Calculations on Rh7Li (space group No. 225) with MS-PBEl yield a formation energy per atom of -0.05 eV per atom.

With hybrid DFT (HSE06), we obtain for Co2Ag3Ru3 (space group No. 38) (remark: doubtful: it includes the strain energy of another functional's geometry) a formation energy per atom of 0.40 eV per atom.

With DFT (LDA), we obtain for HfTa2TiO8 (space group P2/m) (remark: doubtful: it includes the strain energy of another functional's geometry) a formation energy per atom of -3.37 eV per atom.

Calculations on Ni3AgSn3 (space group No. 8) with AM05 (remark: doubtful: it includes the strain energy of another functional's geometry) yield a formation energy per atom of -0.03 eV per atom.

Calculations on Sc4Pd4SnPb (space group No. 128) with SOGGA11 (remark: doubtful: it includes the strain energy of another functional's geometry) yield a formation energy per atom of -0.89 eV per atom.

With DFT (r2SCAN), we obtain for Mg3Cd2ZnTe6 (space group No. 156) a formation energy per atom of -0.80 eV per atom.

Calculations on Zr2SnSSe5 (space group Cm) with r2SCAN+D3(BJ) yield a formation energy per atom of -1.18 eV per atom.

Calculations on Ir2Rh4Al3Cd3 (space group No. 47) with DFT-PBEsol yield a formation energy per atom of -0.54 eV per atom.

With SevenNet-l3i5 (machine-learned potential), we obtain for Pb2SnTiO6 (space group Fm-3m) a formation energy per atom of -1.83 eV per atom.

With hybrid DFT (HSE06), we obtain for BaCu4P2 (space group R-3m) (remark: doubtful: it includes the strain energy of another functional's geometry) a formation energy per atom of -0.47 eV per atom.

Calculations on CdMg4S3Te2 (space group No. 44) with DFT (LDA) (remark: doubtful: it includes the strain energy of another functional's geometry) yield a formation energy per atom of -1.07 eV per atom.

Calculations on MnFe5In4 (space group No. 123) with PET-OMat-S (machine-learned potential) yield a formation energy per atom of 0.27 eV per atom.

With DFT-PBEsol, we obtain for MgHg2Be2Te5 (space group No. 44) a formation energy per atom of -0.30 eV per atom.

Calculations on KMg3CdP3 (space group No. 25) with mBEEF yield a formation energy per atom of -0.64 eV per atom.

With DFT (r2SCAN), we obtain for BiGaTeO6 (space group No. 149) a formation energy per atom of -1.54 eV per atom.

Calculations on NbWMoSe6 (space group Cm) with hybrid DFT (HSE06) (remark: doubtful: it includes the strain energy of another functional's geometry) yield a formation energy per atom of -0.77 eV per atom.

Calculations on HfPd4In3 (space group R-3m) with DFT-PBEsol yield a formation energy per atom of -0.60 eV per atom.

Calculations on Mo3Cd (space group No. 223) with hybrid DFT (HSE06) yield a formation energy per atom of 0.43 eV per atom.

Calculations on Ga6AlSb3As4 (space group Imm2) with PET-MAD-S 1.6 (machine-learned potential) yield a formation energy per atom of -0.36 eV per atom.

With DFT (LDA), we obtain for WZnSi2 (space group No. 119) a formation energy per atom of 0.20 eV per atom.

With DFT (r2SCAN), we obtain for Fe3As (space group No. 223) a formation energy per atom of -0.03 eV per atom.

Calculations on TaV2Nb2Si10 (space group I4/mmm) with MACE-MPA-0 (machine-learned potential) yield a formation energy per atom of -0.44 eV per atom.

With DFT (r2SCAN), we obtain for NbAlN (space group No. 129) a formation energy per atom of -0.67 eV per atom.

With DFT-PBEsol, we obtain for V4CrCN4 (space group No. 107) a formation energy per atom of -0.95 eV per atom.